Task: estimate the DFT (PBEsol) result for Zr3Ti3Si2P in P-62m.
Answer: enthalpy of formation -1.0 eV per atom